Calculated properties

compound; space group; functional; result
C4H6N3NaO6; P21/c; r²SCAN+rVV10; "effective mass m_n* for electrons 2° away from the a axis 2.8 m0; electron effective mass along a direction 2° from the reciprocal axis c* 31 m0; effective electron mass in the b direction 32 m0"
Np2MnTl3Te6; C2/m; r²SCAN+rVV10; "μ_Mn 4.45 μB; μ_Np 3.69 μB"
Pd3Co; Imm2; r2SCAN; average volume per atom 14 Å³/atom
Rb3Na3MgBr8; R-3m; r²SCAN+rVV10; energy separation between the two highest valence bands 0.00 eV
Ni3CaSr; P3m1; r²SCAN+rVV10; "mean atoms-in-molecules (AIM) charge on Sr 1.00 e; mean atoms-in-molecules (AIM) charge on Ca 0.75 e; mean atoms-in-molecules (AIM) charge on Ni -0.58 e"
Ru2Zr3Mg; P4/mmm; r2SCAN; average volume per atom 19 Å³/atom
Fe3Ge; Pm-3n; r2SCAN; "Fe 3d electron count per atom (filled states) 6.8; centroid of the occupied Fe 3d PDOS (E_F = 0) -2.79 eV; Ge 4s electron count per atom (filled states) 1.5; centroid of the occupied Ge 4s PDOS (E_F = 0) -9.84 eV; Ge 4p electron count per atom (filled states) 3.4; centroid of the occupied Ge 4p PDOS (E_F = 0) -4.40 eV"
Ir5Ce2B4; Fmmm; r2SCAN; "J_s 0.15 T; spin polarization ratio at the Fermi level 48 %"